DFT results

Formula  Symmetry  Case  Functional  Result  measured
potassium beryllium antimonide KBeSb  P6₃/mmc, #194  -  PBEsol  D_calc 3.470 g cm⁻³; mean nearest-neighbor separation 2.815 Å; unit-cell edge length a 4.193 Å; c 10.68 Å; average distance from the K site to its 14 nearest neighbors 3.688 Å  -
scandium niobium vanadium boride ScNb₂VB₄  P1, #1  ordered P1 structure with 50% unlike-atom pairs  PBE  D_calc 6.008 g cm⁻³; mean nearest-neighbor separation 2.091 Å; unit-cell edge length a 4.652 Å; unit-cell edge length b 6.227 Å; c 6.618 Å  -
scandium yttrium aluminum nitride Sc₃YAl₂N₆  Cm, #8  -  r²SCAN  D_calc 3.776 g cm⁻³; mean nearest-neighbor separation 1.989 Å; unit-cell edge length a 11.70 Å; unit-cell edge length b 3.469 Å; c 7.885 Å; β angle of the conventional unit cell 96.28 deg  -
WTaIrPt intermetallic  Pmm2, #25  -  r²SCAN  D_calc 20.05 g cm⁻³; mean nearest-neighbor separation 2.762 Å; unit-cell edge length a 2.791 Å; unit-cell edge length b 4.547 Å; c 4.908 Å; average distance from the Ta site to its 12 nearest neighbors 2.805 Å  -
PbMgS2  P3m1  -  r²SCAN  D_calc 4.359 g cm⁻³; mean nearest-neighbor separation 2.544 Å; unit-cell edge length a 4.081 Å; c 7.808 Å; average distance from the Mg site to its 4 nearest neighbors 2.470 Å  -
calcium cadmium zinc telluride CaCdZnTe₃  P3m1, #156  -  PBE  D_calc 4.548 g cm⁻³; mean nearest-neighbor separation 2.806 Å; unit-cell edge length a 4.642 Å; c 11.75 Å; average distance from the Ca site to its 4 nearest neighbors 3.025 Å  -
yttrium orthoaluminate perovskite  -  -  PBEsol  D_calc 5.355 g cm⁻³; mean nearest-neighbor separation 1.973 Å; unit-cell edge length a 5.344 Å; unit-cell edge length b 7.370 Å; c 5.161 Å; d_min(Al–any atom) 1.904 Å  density = 5.37 g/cm³ (298 K, Ce-activated), a = 3.68 Å (perovskite, pseudocubic one-formula cell, on the paper's own axes)
Ni₂NCl  P4̄m2, #115  -  PBEsol  D_calc 5.573 g cm⁻³; mean nearest-neighbor separation 1.959 Å; unit-cell edge length a 2.924 Å; c 5.813 Å; average distance from the Ni site to its 2 nearest neighbors 1.844 Å  -
TaAl₁₂ intermetallic  Im3̄, #204  -  PBEsol  D_calc 3.799 g cm⁻³; mean nearest-neighbor separation 2.756 Å; unit-cell edge length a 7.613 Å; average distance from the Ta site to its 12 nearest neighbors 2.756 Å  -
HfSi₃O₈  P2, #3  -  PBE  D_calc 6.056 g cm⁻³; mean nearest-neighbor separation 1.793 Å; unit-cell edge length a 4.401 Å; unit-cell edge length b 5.147 Å; c 4.742 Å; β angle of the conventional unit cell 94.20 deg  -
TaMnFe4  P-6m2  -  PBE  D_calc 10.04 g cm⁻³; mean nearest-neighbor separation 2.488 Å; unit-cell edge length a 4.749 Å; c 7.778 Å; average distance from the Ta site to its 16 nearest neighbors 2.820 Å  -
K2LiMnF6  Fm-3m  -  PBEsol  D_calc 3.336 g cm⁻³; mean nearest-neighbor separation 2.121 Å; unit-cell edge length a 7.968 Å; average distance from the Li site to its 6 nearest neighbors 2.053 Å  -
ordered Ge₁.₅Si₁.₅N₄  R3, #146  -  PBE  D_calc 4.613 g cm⁻³; mean nearest-neighbor separation 1.774 Å; unit-cell edge length a 9.440 Å; c 5.796 Å; average distance from the Ge site to its 4 nearest neighbors 1.849 Å  -
ordered Cd₀.₅Mg₀.₅Ga₂O₄  F4̄3m, #216  (001) plane strained biaxially by -2%  PBEsol  D_calc 5.940 g cm⁻³; mean nearest-neighbor separation 1.993 Å; min. O–1NN distance 1.974 Å; distance from O to its farthest first-shell neighbor 2.094 Å; perpendicular strain ε_⊥ along the (001) normal 2.674 %  -
Cs₂SbNbO₆  P4/mmm, #123  -  PBEsol  D_calc 6.903 g cm⁻³; mean nearest-neighbor separation 2.214 Å; unit-cell edge length a 4.112 Å; c 8.200 Å; average distance from the Cs site to its 12 nearest neighbors 2.905 Å  -
tin magnesium oxide SnMgO₂  P2₁/m, #11  -  PBE+D3(BJ)  D_calc 4.625 g cm⁻³; mean nearest-neighbor separation 2.040 Å; unit-cell edge length a 4.924 Å; unit-cell edge length b 3.516 Å; c 7.417 Å; β angle of the conventional unit cell 101.8 deg  -
WVS₂Se₂  P3̄m1, #164  -  PBE+D3(BJ)  D_calc 6.922 g cm⁻³; mean nearest-neighbor separation 2.418 Å; unit-cell edge length a 3.214 Å; c 24.50 Å; average distance from the V site to its 6 nearest neighbors 2.410 Å  -
Sc₂Ge₂S₅  P3̄m1, #164  -  rev-vdW-DF2  D_calc 3.531 g cm⁻³; mean nearest-neighbor separation 2.598 Å; unit-cell edge length a 3.762 Å; c 15.18 Å; average first-shell bond length around the S site 2.655 Å  -
MoGeSi  I4mm  -  PBE  D_calc 7.522 g cm⁻³; mean nearest-neighbor separation 2.638 Å; unit-cell edge length a 3.277 Å; c 8.083 Å; average distance from the Mo site to its 10 nearest neighbors 2.678 Å  -
B2 PdLi  -  (001) plane strained biaxially by +1%  PBEsol  D_calc 7.254 g cm⁻³; mean nearest-neighbor separation 2.564 Å; min. Li–1NN distance 2.564 Å; distance from Li to its farthest first-shell neighbor 2.564 Å; perpendicular strain ε_⊥ along the (001) normal -1.291 %  -
magnesium zinc oxide MgZn₂O₃  Cm, #8  ordered Cm structure with 39% unlike-atom pairs  PBEsol  D_calc 4.740 g cm⁻³; mean nearest-neighbor separation 1.969 Å; unit-cell edge length a 11.82 Å; unit-cell edge length b 3.260 Å; c 7.617 Å; β angle of the conventional unit cell 104.3 deg  -
MgCdW2O6  Pmn21  -  PBEsol  D_calc 9.216 g cm⁻³; mean nearest-neighbor separation 2.022 Å; unit-cell edge length a 7.204 Å; unit-cell edge length b 5.430 Å; c 5.531 Å; average distance from the W site to its 6 nearest neighbors 2.016 Å  -
Hf₂Ni intermetallic  I4/mcm, #140  -  r²SCAN  D_calc 13.05 g cm⁻³; mean nearest-neighbor separation 2.678 Å; unit-cell edge length a 6.361 Å; c 5.229 Å; average distance from the Hf site to its 15 nearest neighbors 3.115 Å  a = 6.405, c = 5.252 Å
ordered AgCl₀.₅Br₀.₅  P4/mmm, #123  -  PBE  D_calc 5.839 g cm⁻³; mean nearest-neighbor separation 2.852 Å  -